{"formula": "low-density amorphous InGaZnO₄ (5.53 g/cm³)", "case": "In atom (neighbours O at 2.05, 2.07, 2.13, 2.13 and 2.17 Å; nearest metal Ga at 2.94 Å; 2.67 Å from the defect) at interstitial H (charge +1; as a hydroxyl; nearest metals In at 2.6 Å, In at 2.7 Å, Zn at 2.8 Å, Zn at 3.0 Å and In at 3.1 Å)", "xc": "LAK ΔSCF on r²SCAN geometries", "remark": "not checked against measurements; a learned potential made the glass; without the cell's charged background, about 0.2 eV higher per unit of positive charge", "core-level In 3d binding-energy shift (relative to its element's mean in the defect-free film) [eV]": 0.25}